According to HSE06, Al4AsBi3 in Pmm2 has an E_f of -0.15 eV atom⁻¹.

At the vdW-DF2 level, AgAuBaCa in Amm2 (remark: doubtful: it includes the strain energy of another functional's geometry) shows an E_f of -0.68 eV atom⁻¹.

According to r2SCAN, C4HfSi2Ta in P3m1 has an E_f of -0.15 eV atom⁻¹.

According to r2SCAN, Ag2BaTe2 in P-3m1 has an E_f of -0.90 eV atom⁻¹.

According to MACE-MPA-0 (machine-learned potential), Ag2AuHf in I4/mmm has an E_f of -0.14 eV atom⁻¹.

At the PBEsol level, AsBr2Cd2S4Sb in Cm shows an E_f of -0.53 eV atom⁻¹.

At the HSE06 level, GaMoY in P4/nmm shows an E_f of -0.37 eV atom⁻¹.

According to PBEsol, Al2BInP4 in R3m has an E_f of -0.19 eV atom⁻¹.